{"formula": "sulfur–molybdenum neutral-atom pair in isolation", "case": "b = 0 trajectory on the lowest electronic state found, as a function of relative translational energy", "xc": "scalar-relativistic LDA", "remark": "not checked against measurements", "distance of closest approach (at 1 eV) [Å]": 1.600, "distance of closest approach (at 3 eV) [Å]": 1.551, "distance of closest approach (at 10 eV) [Å]": 1.436, "distance of closest approach (at 30 eV) [Å]": 1.260, "distance of closest approach (at 100 eV) [Å]": 1.012, "distance of closest approach (at 300 eV) [Å]": 0.781}